Calculated properties

Compound; Case; Functional; Remark; BDE(0 K) [eV]
gas-phase dissociation Ta(NtBu)Br3 → Ta(NtBu)Br2 + Br; -; B2GP-PLYP-D3(BJ)//ωB97X-D3(BJ); not checked against measurements; 4.42
cleavage of the MoCl₃–O bond in gas-phase MoOCl₃; -; CCSD(T)//ωB97X-D3(BJ); "not checked against measurements; some of this molecule's thresholds have a large triples correction"; 6.14
gas-phase dissociation InMe(OAc) → InMe + OAc; -; PBE0-D3(BJ)//ωB97X-D3(BJ); not checked against measurements; 2.77
gas-phase dissociation MeOH → CH2OH + H; parent molecule: methanol; ωB97M-V//ωB97X-D3(BJ); not checked against measurements; 4.04